Compound  Space group  System  Theory  Result  expt.
tetragonal WMo₂O₆  P4₂/mnm, no. 136  -  r²SCAN+U  density 7.33 g/cm³; energy above competing phases -13 meV/atom  -
monoclinic LuBO₃  C2/c, no. 15  -  r2SCAN  density 6.76 g/cm³; energy above competing phases 22 meV/atom; cohesive energy 7.12 eV/atom  LuBO3 (phase not stated): density 6.9 g/cm³
triclinic AgGa₂Si₂AsP₄  P1, no. 1  -  r2SCAN  density 4.13 g/cm³; cohesive energy 3.71 eV/atom  -
monoclinic SnB₁₂Cl₁₂  Cm, no. 8  -  r2SCAN  density 2.10 g/cm³; cohesive energy 4.56 eV/atom  -
triclinic TlPbCuSiO₄  P1̄, no. 2  -  r²SCAN+U  density 7.16 g/cm³; energy above competing phases 31 meV/atom  -
tetragonal K₃Tc₄O₁₂  P4/mmm, no. 123  -  r²SCAN+rVV10  density 5.16 g/cm³; energy above competing phases 58 meV/atom; cohesive energy 5.13 eV/atom; states at Fermi level 0.34 per eV per atom  -
CsTiO(NO3)3  P21  -  r2SCAN  density 2.61 g/cm³; energy above competing phases 0 meV/atom; cohesive energy 4.33 eV/atom  -
cubic La₃Au₃Sb₄  I4̄3d, no. 220  -  r2SCAN  density 9.34 g/cm³; energy above competing phases -69 meV/atom; cohesive energy 4.30 eV/atom  -
hexagonal SrErAl₃SiO₃N₄  P6₃mc, no. 186  -  r2SCAN  density 4.89 g/cm³; energy above competing phases 48 meV/atom  -
rhombohedral Th₄C₃As  R3̄m, no. 166  -  PBEsol  density 10.52 g/cm³; energy above competing phases 18 meV/atom; states at Fermi level 0.37 per eV per atom  -
tetragonal YTaO₄  I4₁/amd, no. 141  -  r2SCAN  density 6.32 g/cm³; cohesive energy 7.33 eV/atom  YTaO4 (phase not stated): density 7.5 g/cm³ (Nb-activated phosphor)
monoclinic Sc₃SeS₃  Cm, no. 8  -  r2SCAN  density 3.49 g/cm³; energy above competing phases 47 meV/atom; cohesive energy 5.45 eV/atom; states at Fermi level 0.37 per eV per atom  -
orthorhombic Sb₂Te₃  Pnma, no. 62  -  r²SCAN+rVV10  density 6.18 g/cm³; cohesive energy 2.72 eV/atom  Sb2Te3 (R-3m): density 6.44 g/cm³ (298 K), cohesive energy 2.53 eV per atom (heats of formation)
RuGaAl  Fdd2  -  r2SCAN  density 7.94 g/cm³; energy above competing phases -15 meV/atom; cohesive energy 4.86 eV/atom  -
monoclinic SrCaVMoO₆  P2₁, no. 4  -  r2SCAN  density 5.27 g/cm³; energy above competing phases 28 meV/atom; cohesive energy 5.95 eV/atom; states at Fermi level 0.20 per eV per atom  -
triclinic PbC₂NH₈I₂Br  P1, no. 1  -  optB86b-vdW  density 3.84 g/cm³; energy above competing phases 53 meV/atom  -
Pd6O3BrCl5  I-4m2  -  r2SCAN  density 5.18 g/cm³; energy above competing phases 30 meV/atom; cohesive energy 3.31 eV/atom  -
monoclinic ordered Sn₀.₅Ge₀.₅Se  Cm, no. 8  -  r2SCAN  density 5.58 g/cm³; energy above competing phases 66 meV/atom; cohesive energy 3.33 eV/atom  -
Ni3CdZn2Al12  P4/mmm  -  PBEsol  density 4.16 g/cm³; energy above competing phases 64 meV/atom; states at Fermi level 0.29 per eV per atom  -
orthorhombic Sc₂MoB₅  Cmcm, no. 63  -  r2SCAN  density 4.99 g/cm³; energy above competing phases 33 meV/atom; cohesive energy 6.38 eV/atom; states at Fermi level 0.25 per eV per atom  -
orthorhombic LiIn₄P₃TeS  Imm2, no. 44  -  r²SCAN+rVV10  density 4.57 g/cm³; energy above competing phases 17 meV/atom; cohesive energy 3.41 eV/atom  -
hexagonal Li₂Ag  P6/mmm, no. 191  -  PBEsol  density 4.31 g/cm³; energy above competing phases 7 meV/atom; states at Fermi level 0.36 per eV per atom  -
tetragonal TiTa₂O₆  P4₂/mnm, no. 136  NM calculation  r²SCAN+U  density 8.09 g/cm³  -
trigonal Hf₃TeSe₅  P31m, no. 157  -  r²SCAN+D4  density 7.23 g/cm³; energy above competing phases 6 meV/atom  -